DFT results

[r2SCAN] Ca3Be3Te2O12 (space group Ia-3d): interband spacing to the next-higher band at the electron band edge = 0.43 eV, minimum splitting between the top two valence bands near the VBM = 0.00 eV, minimum eigenvalue of the hole effective-mass tensor = 3.40 m_0, largest principal effective mass of holes = 3.40 m_0, depth of the highest opposite-spin valence state below the valence band maximum = 0.00 eV, vertical energy spacing from the valence band edge to the next band below = 0.00 eV
[r2SCAN+rVV10] As4 Br6 Cd1 Hg6 (space group Pa-3, No. 205): interband spacing to the next-higher band at the electron band edge = 0.06 eV, minimum splitting between the top two valence bands near the VBM = 0.00 eV, minimum eigenvalue of the hole effective-mass tensor = 2.46 m_0, largest principal effective mass of holes = 2.46 m_0, depth of the highest opposite-spin valence state below the valence band maximum = 0.00 eV, vertical energy spacing from the valence band edge to the next band below = 0.02 eV
[a calculation of effective masses (r2SCAN on HSE06's structure, without spin-orbit coupling)] Hf1 O25 Sb1 Ta7 Te1 (space group Amm2, No. 38): interband spacing to the next-higher band at the electron band edge = 2.08 eV, minimum splitting between the top two valence bands near the VBM = 0.11 eV, minimum eigenvalue of the hole effective-mass tensor = 0.85 m_0, depth of the highest opposite-spin valence state below the valence band maximum = 0.00 eV, vertical energy spacing from the valence band edge to the next band below = 0.17 eV
[r2SCAN+U] Mn1 Ni1 O6 Tl2 (space group Ibca, No. 73): interband spacing to the next-higher band at the electron band edge = 0.01 eV, minimum splitting between the top two valence bands near the VBM = 0.02 eV, minimum eigenvalue of the hole effective-mass tensor = 2.20 m_0, largest principal effective mass of holes = 3.87 m_0, depth of the highest opposite-spin valence state below the valence band maximum = 0.00 eV, vertical energy spacing from the valence band edge to the next band below = 0.16 eV
[r2SCAN+rVV10] Cd1 F5 In1 O1 Zn1 (space group P2_1/c, No. 14): interband spacing to the next-higher band at the electron band edge = 1.24 eV, minimum splitting between the top two valence bands near the VBM = 0.00 eV, minimum eigenvalue of the hole effective-mass tensor = 0.84 m_0, depth of the highest opposite-spin valence state below the valence band maximum = 0.00 eV, vertical energy spacing from the valence band edge to the next band below = 0.02 eV
[r2SCAN+rVV10] spinel ZnAl2S4: interband spacing to the next-higher band at the electron band edge = 0.00 eV, minimum splitting between the top two valence bands near the VBM = 0.00 eV, minimum eigenvalue of the hole effective-mass tensor = 0.73 m_0, largest principal effective mass of holes = 0.73 m_0, depth of the highest opposite-spin valence state below the valence band maximum = 0.00 eV, vertical energy spacing from the valence band edge to the next band below = 0.33 eV
[a calculation of effective masses (r2SCAN on HSE06's structure, without spin-orbit coupling)] Ge1 O8 Ti3 (space group P-4m2, No. 115): interband spacing to the next-higher band at the electron band edge = 0.24 eV, minimum splitting between the top two valence bands near the VBM = 0.31 eV, minimum eigenvalue of the hole effective-mass tensor = 1.41 m_0, largest principal effective mass of holes = 3.03 m_0, depth of the highest opposite-spin valence state below the valence band maximum = 0.00 eV, vertical energy spacing from the valence band edge to the next band below = 0.41 eV
[r2SCAN+rVV10] Hg3Cd5As4Br4 (space group Pmm2): interband spacing to the next-higher band at the electron band edge = 1.06 eV, minimum splitting between the top two valence bands near the VBM = 0.02 eV, minimum eigenvalue of the hole effective-mass tensor = 0.20 m_0, largest principal effective mass of holes = 6.48 m_0, depth of the highest opposite-spin valence state below the valence band maximum = 0.00 eV, vertical energy spacing from the valence band edge to the next band below = 0.08 eV